DFT results

Calculations on rhombohedral TiTaNb5Mo (space group R3m) with r²SCAN+rVV10 yield an average volume per atom of 17 Å³/atom.

With r²SCAN, we obtain for monoclinic Li3Ga2AlO6 (space group C2/m) a total magnetic moment per atom of 0.0 Bohr magnetons per atom.

Calculations on MnSe (space group P-43m) with r²SCAN yield a heat of formation of -0.7 eV per atom. Measurements on MnSe (Fm-3m) find a formation enthalpy of -154.81 kJ/mol, or -0.80224 eV/atom.

With r²SCAN+rVV10, we obtain for TlPbXeF3 (space group P4/nmm) a modulus of elasticity in shear of 9 GPa and a Young's modulus of elasticity of 22 GPa.

Calculations on rhombohedral Fe3CuSb12 (space group R-3) with r²SCAN yield a heat of formation of 0.0 eV per atom.

Calculations on monoclinic AgCoF5 (space group C2/c) with r²SCAN+rVV10 yield a largest altermagnetic band splitting of 0.12 eV, an average altermagnetic (AM) splitting of opposite-spin bands of 0.014 eV and an energy of the lowest non-altermagnetic order relative to the lowest altermagnetic order of 7.6 meV per magnetic atom.

Calculations on hexagonal Hf3NiPd2Al3 (space group P-62m) with r²SCAN yield a total magnetic moment per atom of 0.0 Bohr magnetons per atom.

Calculations on monoclinic V5O8 (space group C2/m) with r²SCAN+U yield a total magnetic moment per atom of 0.7 Bohr magnetons per atom.

Calculations on monoclinic AgBi2VO6 (space group Cm) with r²SCAN yield a bulk modulus B_0 of 71 GPa.

Calculations on MnCrAsO6 (space group P42nm) with PBE+U yield an average volume per atom of 10 Å³/atom.

With r²SCAN+D4, we obtain for triclinic ordered Hg0.75Zn0.25I (space group P-1) a heat of formation of -0.4 eV per atom.

With r²SCAN, we obtain for trigonal Li2FeS2 (space group P3m1) a largest atomic magnetic moment of 3.21 μB and a μ_0M_s of 0.00 T.